As vacancy near the interface of pseudomorphic In$_{0.5}$Ga$_{0.5}$P on GaAs(001), d = 4.9 Å from interface 1 into GaAs, NN: 4 Ga by HSE06 hybrid DFT (remark: one site in one model; a metastable level; the defect moves or rebonds away from this site; not converged with the cell's size; this method missed its lab check) -> E$_{t}$ − E$_{v}$ (-2/-3), In$_{0.5}$Ga$_{0.5}$P 1.07 eV, distance below the In$_{0.5}$Ga$_{0.5}$P CBM of the Fermi level at which charge states -2 and -3 have equal formation energy 0.69 eV